First-principles data

PBEsol run on Fe4Co3Ni [Cmmm], under +3% shear between [100] and [010] finished: mean distance to the nearest neighbour = 2.398 Å, shortest distance from Fe to its first shell of neighbours = 2.394 Å, longest distance from Fe to its first shell of neighbours = 2.848 Å
r²SCAN+D3(BJ) run on Hf2PtSe4Te2 [P3m1] finished: volume = 25.4 Å³/atom
LDA run on indium monotelluride [R3m], keeping the InSe lattice finished: lowest optical phonon at the zone centre (negative if imaginary) = 37.62 cm⁻¹
PBEsol run on Cd4Zn2S3Se3 [P3m1] finished: elastic Debye temperature = 221.9 K
r²SCAN run on ScY2InO6 [R3] finished: volume = 13.3 Å³/atom
PET-OMat-S (machine-learned potential) run on NbW2C2N [P3m1], biaxially strained by +2% in the (0001) plane finished: energy relative to the unstrained cell = 20.28 meV/atom, mean in-plane stress, positive in tension = 14.47 GPa
PBEsol run on ZnS [P63mc], -0.8% biaxial strain in the (11-20) plane finished: calculated smallest direct gap = 2.114 eV [measured: unstrained ZnS (zinc blende, F-43m): band gap = 3.7 eV]
revPBE run on ZnBi2Te4, ultrathin sheet, isotropic in-plane strain of +2.4% finished: calculated smallest direct gap = 1.018 eV